Mg24Zn4Ni3SnO32 in I4/mmm
functional: r2SCANh
theoretical band gap with SOC: 1.66 eV
density ρ: 4.50 g/cm³
energy relative to competing phases: 75 meV per atom

Al16Si8TeSe7 in I-4
functional: r2SCANh
theoretical band gap with SOC: 1.79 eV
density ρ: 2.93 g/cm³
energy relative to competing phases: 68 meV per atom

CaMg$_{8}$Hg$_{3}$Se$_{12}$ in P1
functional: HSEsol
theoretical band gap with SOC: 2.27 eV
density ρ: 4.56 g/cm³
energy relative to competing phases: 58 meV per atom

Be8Sn7SiAs12P4 in P1
functional: r2SCANh
theoretical band gap with SOC: 1.39 eV
density ρ: 4.81 g/cm³
energy relative to competing phases: 22 meV per atom

Sn$_{24}$Ge$_{7}$SiO$_{40}$ in P1
functional: r2SCANh
theoretical band gap with SOC: 2.37 eV
density ρ: 5.68 g/cm³
energy relative to competing phases: 105 meV per atom

Ag$_{8}$Hf$_{4}$NbO$_{4}$(PO$_{4}$)$_{7}$ in P1
functional: r2SCANh
theoretical band gap with SOC: 3.49 eV
density ρ: 5.28 g/cm³
energy relative to competing phases: 54 meV per atom

HfTi$_{12}$Sn$_{3}$O$_{32}$ in C2
functional: r2SCANh
theoretical band gap with SOC: 3.82 eV
density ρ: 5.31 g/cm³
energy relative to competing phases: 24 meV per atom

Bi24V2O41 in P222
functional: HSE
theoretical band gap with SOC: 2.48 eV